First-principles data

| compound | space group | case | functional | remark | result |
|---|---|---|---|---|---|
| CaCdVO$_4$ | Cm | - | DFT-r2SCAN | doubtful | hole effective mass (harmonic mean over directions) 2.679 m0 |
| CsNaPtH2 | R3m | - | SevenNet-l3i5 (machine-learned potential) | doubtful: it relaxed to a cell whose proportions differ from the given one's by over 8% | E$_f$ -0.24 eV/atom |
| Lu$_2$RuNi$_3$ | R$\bar{3}$m | (10$\bar{1}$0) in-plane biaxial strain of -2.4% | DFT-PBEsol | - | volume 14.4 Å³/atom |
| BaCuAlSi$_2$ | I$\bar{4}$m2 | - | DFT-PBEsol | - | E$_f$ -0.35 eV/atom |